the reaction Ni(iPr-amd)2* → Ni(CH3CH(CH2)NC(CH3)NCH(CH3)CH3)(iPr-amd)* + H* on Al/Ni-terminated NiAl(110) precovered with 21.9 Ni per nm², 1.64 nm² cell, iPr-amd: N,N'-diisopropylacetamidinate / harmonic transition-state theory on optB88-vdW//rev-vdW-DF2 (remark: the same calculation in rev-vdW-DF2 missed its lab check on clean surfaces' barriers; the barrier may be far too high, as the path may not begin at the reactant's lowest pose; the surface itself rearranges; the program warned about an electronic state; may be too fast, as any rise to the separated fragments isn't counted) / log10 of the forward rate constant in s⁻¹ at 200 °C: 1.0 / log10 of the forward rate constant in s⁻¹ at 300 °C: 3.1 / log10 of the forward rate constant in s⁻¹ at 400 °C: 4.5